First-principles data

12.5 cat.% Al + 6.25 cat.% Si co-doped tetragonal HfO2 (P42/nmc) with compensating O vacancies on 3.12% of O sites, zero stress, one Hf26Al4Si2O62 special quasirandom structure (SQS) by r²SCAN+rVV10 (remark: the tetragonal cell is distorted, and is tetragonal only on average) -> V per cation 32.38 Å3
gas-phase dissociation AlF3(py)⁻ → AlF2(py)⁻ + F, py: pyridine by ωB97M-V//ωB97X-D3(BJ) (remark: not checked against measurements; a ground state's spin is unsure; spin-contaminated) -> reaction energy for dissociation at 0 K 7.33 eV
zinc-blende InSb in F-43m, Hf on In's site by DD-RSH-CAM + a hydrogenic model with r²SCAN's band mass (remark: an unsure finite-size correction; spin-orbit coupling matters here, and is left out; less sure for a partly filled d or f shell; this method missed its lab check) -> transition level ε(+/0) measured from the VBM 0.44 eV, transition level ε(+/0) measured down from the CBM 0.00 eV
SiHF3 adsorbed on Si-terminated TaSi2(10-12) by rev-vdW-DF2 (remark: some starts fell apart, so it may be short-lived) -> ZPE change on adsorption 0.02 eV, Bader charge on the adsorbate (net) -0.05 e, work function shift on adsorption at 1 adsorbate per 1.53 nm² 0.07 eV, harmonic ν_max of the adsorbate 2295 1/cm
HfO2(-111) (monoclinic, hydroxylated, 2.3 terminal OH nm⁻² + 2.3 bridging OH nm⁻²), surface Hf atom (bonded to 6 O, and to S of the adsorbate; 1.8 Å below the adsorbate-free surface's top heavy atom) beside intact adsorbed HexSH, coverage 0.76 × 10¹⁴ cm⁻² by r²SCAN on r²SCAN+rVV10 geometries -> ground-state Bader charge of Hf 2.62 e, final-state partial charge on Hf from Bader analysis, including the charge of the core hole 2.73 e
Ni(CH3CH(CH3)NCHCNCH(CH3)CH3)(iPr-dad) adsorbed on Si-terminated NiSi2(111), iPr-dad: 1,4-diisopropyl-1,4-diazabutadiene by rev-vdW-DF2 -> Bader charge on the adsorbate (net) -2.81 e, work function shift on adsorption at 1 adsorbate per 1.54 nm² -1.14 eV, harmonic ν_max of the adsorbate 3028 1/cm
H at the Σ9 (221)[1-10] symmetric tilt grain boundary in bcc Mo, interstitial, 3.36 solute atoms/nm² by PBEsol + Landauer transport (remark: the same calculation in r2SCAN missed its lab check on pure metals' clean boundaries; may not be converged) -> ΔγGB (specific resistance change from the clean GB) 0.044 fΩ m², specific resistance 0.890 fΩ m², mean probability of electron backscattering at the interface 52.4 %, ballistic Landauer conductance per unit area 0.5888 ×10¹⁵ S/m²
bixbyite In2O3 in Ia-3, zinc–vacancy defect pair (Zn_In–V_In), charge -1, spin 1/2, on the In site with 6 O at a mean 2.18 Å and the In site with 6 O at a mean 2.19 Å, about C1 symmetry, nucleus: O with 1 O at 1.31 Å and 1 In at 2.47 Å, with the most spin by r²SCAN on HSE06 geometries -> nuclear quadrupole coupling constant of ¹⁷O 15.2 MHz, local spin population from Voronoi analysis 0.532 electrons
CH3OH adsorbed on Rh(111) by r²SCAN+rVV10//rev-vdW-DF2 (remark: the same calculation in rev-vdW-DF2 missed its lab check on binding energies; the slab's lower magnetic state isn't used) -> harmonic ΔG_ads at 200 °C, 10 Pa 0.35 eV, harmonic ΔG_ads at 300 °C, 10 Pa 0.58 eV, harmonic ΔG_ads at 400 °C, 10 Pa 0.81 eV
an adlayer of NH2 on Si-terminated C54-TiSi2(111), 1.36 nm² cell by r²SCAN+rVV10//rev-vdW-DF2 (remark: not checked against measurements; the surface itself rearranges; lies above a mixture of thinner and denser layers in rev-vdW-DF2) -> average formation energy per adsorbate at a coverage of 7.3 nm⁻², relative to gas-phase NH3 and H2 -0.63 eV, average formation energy per adsorbate at a coverage of 8.8 nm⁻², relative to gas-phase NH3 and H2 -0.56 eV
InGaZnO4 with an amorphous structure, O atom (bonded to 2 In and 1 Zn; 3.13 Å from the defect) at an O vacancy holding one H (charge -1; as H on metal; the missing O was bonded to 1 Ga and 3 Zn; nearest metals Zn at 1.8 Å, Zn at 1.9 Å, Zn at 2.0 Å, Ga at 3.0 Å and In at 3.3 Å) by r2SCAN meta-GGA (remark: such values missed their lab check; a learned potential made the glass; it may ionize in a larger cell; metals trap two of the electrons, and in HSE06 such forms are almost never as stable as charge +1) -> ¹⁷O quadrupole coupling C_Q (eQV_zz/h) 4.34 MHz, electric field gradient asymmetry parameter 0.41
H2 adsorbed on bare wurtzite ZnO(10-10), coverage 0.75 per nm², intact by r²SCAN+rVV10 -> Bader charge on the adsorbate (net, positive for electron loss) 0.02 e, vacuum level shift upon adsorption -0.13 eV
the reaction Ta(NH2)Br3* → Ta(NH2)Br2* + Br* on N-terminated ε-TaN(10-11) by harmonic transition-state theory on r²SCAN+rVV10//rev-vdW-DF2 (remark: the same calculation in rev-vdW-DF2 missed its lab check on barriers; no saddle, as the path falls straight to the products) -> log10 of the rate constant of the forward reaction in s⁻¹ at 200 °C 12.8, log10 of the rate constant of the forward reaction in s⁻¹ at 300 °C 12.7, log10 of the rate constant of the forward reaction in s⁻¹ at 400 °C 12.7, base-10 logarithm of the per-site reverse rate constant in s⁻¹ at 300 °C and unit coverages 6.3
Ru(dmpd) adsorbed on Ru(0001), dmpd: 2,4-dimethylpentadienyl by rev-vdW-DF2 (remark: this method missed its lab check) -> formation energy w.r.t. Ru(s) + CH4(g) + H2(g) 5.62 eV
clean TiN(100), MoCl5 adsorbed on a full inhibitor layer of 1-hexyne (bound by BuCCH → C6H9* + ½ H2; 5.6 per nm²), less one molecule per cell,, at a gas pressure of 10 Pa, in a 1.78 nm² simulation cell by transition-state theory on r²SCAN+rVV10 (remark: not checked against measurements; the adsorbed precursor is ionized, so this holds only at about one per cell; with estimated vibrations) -> log10(θ) at adsorption-desorption equilibrium for the intact molecule, 400 °C, reactions ignored -1.2
wurtzite AlN with Be on 2.08% of the cation sites and O on 2.08% of the anion sites, stress-free, one quasi-random Al47BeN47O cell by r²SCAN+rVV10 -> effective CN of O 3.0, average length of bonds to O 1.853 Å